Formula, Space group, System, Functional, Remark, Result
CaPdSi, P21/c, "Co substituting for Pd, 1 in 8", GGA-PBEsol, -, electronic density of states near the Fermi level (within about 0.4 eV) 0.406 states/eV per atom
Zr₅NbC₆, C2/m, -, r2SCAN meta-GGA, -, electronic density of states near the Fermi level (within about 0.4 eV) 0.197 states/eV per atom
AlB2-type MnB₂, -, "Co_Mn, 1 in every 8 substituted", GGA-PBEsol, -, electronic density of states near the Fermi level (within about 0.4 eV) 0.362 states/eV per atom; spin polarization near the Fermi level 20.81 %; net magnetic moment of the simulation cell (spin only) 1.998 μB; largest local magnetic moment (spin contribution) 2.142 μB
Ca₆TaO₈, I4/mmm, "P_O (6-fold site), 1 in every 16 substituted", HISS, -, electronic density of states near the Fermi level (within about 0.4 eV) 0.240 states/eV per atom
SrMg₄In₈, C2/m, "neutral Mgᵢ, cell size N_atoms = 26", r2SCAN meta-GGA, -, electronic density of states near the Fermi level (within about 0.4 eV) 0.405 states/eV per atom
Sr₄MgLa, Amm2, -, r2SCAN+SOC, -, electronic density of states near the Fermi level (within about 0.4 eV) 1.366 states/eV per atom
LaNi₆Si₄, P6̄m2, "neutral v_Si (9-fold site), cell size N_atoms = 33", r2SCAN+rVV10, -, electronic density of states near the Fermi level (within about 0.4 eV) 0.542 states/eV per atom
Hf4NbC2N3, I4mm, "neutral Nb vacancy, 50-atom cell", r2SCAN+SOC, -, electronic density of states near the Fermi level (within about 0.4 eV) 0.236 states/eV per atom
Pt₃GaO₈, R3̄m, -, HSE06+D3(BJ), -, electronic density of states near the Fermi level (within about 0.4 eV) 0.421 states/eV per atom
Ta₅B₂P, Fmmm, "Sn_Ta (4-fold site), 1 in every 20 substituted", DFT-LDA, -, electronic density of states near the Fermi level (within about 0.4 eV) 0.333 states/eV per atom
ZrTiTa2Sn2Te12, P1, -, rev-vdW-DF2, -, electronic density of states near the Fermi level (within about 0.4 eV) 0.483 states/eV per atom
Hf₂Pd₃Ag, P4mm, "neutral v_Ag, cell size N_atoms = 24", r2SCAN+SOC, -, electronic density of states near the Fermi level (within about 0.4 eV) 0.442 states/eV per atom
HfRh6Ge3P, P-6m2, "As substituting for Ge, 1 in 9", r2SCAN meta-GGA, -, electronic density of states near the Fermi level (within about 0.4 eV) 0.454 states/eV per atom
Au₅In, P2/m, -, BEEF-vdW, -, electronic density of states near the Fermi level (within about 0.4 eV) 0.303 states/eV per atom
PdSbF₆, Fm3̄m, "neutral Pdᵢ, cell size N_atoms = 32", HLE17, -, electronic density of states near the Fermi level (within about 0.4 eV) 0.866 states/eV per atom
Sc4ZnC2Bi, P-6m2, "Hf substituting for Sc (site 2 of 2), 1 in 16", HSE06 hybrid DFT, -, electronic density of states near the Fermi level (within about 0.4 eV) 0.391 states/eV per atom
Ca4Pt3, R-3m, -, HSEsol, -, electronic density of states near the Fermi level (within about 0.4 eV) 0.292 states/eV per atom
Zr₂TaWC₄, P2/m, "neutral v_C (next to 1 Ta, 2 W and 3 Zr), cell size N_atoms = 32", GGA-PBEsol, -, electronic density of states near the Fermi level (within about 0.4 eV) 0.275 states/eV per atom
W₃Ag, Pm3̄m, -, v2-sregTM, -, electronic density of states near the Fermi level (within about 0.4 eV) 0.579 states/eV per atom
RhCo2Al3, P4/mmm, -, r2SCAN meta-GGA, -, electronic density of states near the Fermi level (within about 0.4 eV) 0.301 states/eV per atom; spin polarization near the Fermi level 38.09 %; largest local magnetic moment (spin contribution) 0.445 μB
Ba₂HfMoO₆, Fm3̄m, -, revTPSS, -, electronic density of states near the Fermi level (within about 0.4 eV) 0.302 states/eV per atom; spin polarization near the Fermi level 78.64 %; largest local magnetic moment (spin contribution) 1.534 μB
PdAl₂, Fm3̄m, "Pt_Pd, 6.25% Pt-doped", LDA+SOC, doubtful, electronic density of states near the Fermi level (within about 0.4 eV) 0.343 states/eV per atom
Pd₂AuCu₃, P4/mmm, -, DFT-LDA, -, electronic density of states near the Fermi level (within about 0.4 eV) 0.380 states/eV per atom
Sc₄BiSb₂, I4̄2d, -, r2SCAN meta-GGA, -, electronic density of states near the Fermi level (within about 0.4 eV) 0.961 states/eV per atom
Ti₂NiAl, I4/mmm, "neutral Al_Ni, cell size N_atoms = 32", GGA-PBEsol, doubtful: it relaxed to a cell whose proportions differ from the given one's by over 8%, electronic density of states near the Fermi level (within about 0.4 eV) 1.044 states/eV per atom
YPd₅Ga, P4/mmm, "neutral v_Y, cell size N_atoms = 28", optPBE-vdW, -, electronic density of states near the Fermi level (within about 0.4 eV) 0.642 states/eV per atom
antiperovskite Co₃PdN, -, "In_Pd, 1 in every 8 substituted", AM05, -, electronic density of states near the Fermi level (within about 0.4 eV) 1.127 states/eV per atom; spin polarization near the Fermi level -64.77 %; net magnetic moment of the simulation cell (spin only) 37.83 μB; largest local magnetic moment (spin contribution) 1.539 μB
In2AlN2As, Imm2, -, DFT-LDA, -, electronic density of states near the Fermi level (within about 0.4 eV) 0.045 states/eV per atom
MnPd₆Al, P4/mmm, "neutral Cᵢ, cell size N_atoms = 32", BEEF-vdW, -, electronic density of states near the Fermi level (within about 0.4 eV) 0.683 states/eV per atom; spin polarization near the Fermi level 6.65 %; net magnetic moment of the simulation cell (spin only) 16.13 μB; largest local magnetic moment (spin contribution) 3.903 μB
TiNbW2N4, Amm2, -, MS-PBEl, -, electronic density of states near the Fermi level (within about 0.4 eV) 0.274 states/eV per atom
Mo₃PtS₄Te₄, R3m, -, r2SCAN meta-GGA, -, electronic density of states near the Fermi level (within about 0.4 eV) 0.307 states/eV per atom
CaPd2In7, I4/mmm, -, GGA-PBEsol, -, electronic density of states near the Fermi level (within about 0.4 eV) 0.368 states/eV per atom